{"formula": "CsPu₂F₆", "sg": "C2/m, #12", "xc": "r²SCAN", "volume magnetization μ_0M [T]": 0.60, "degree of spin polarisation at the Fermi energy [%]": 94}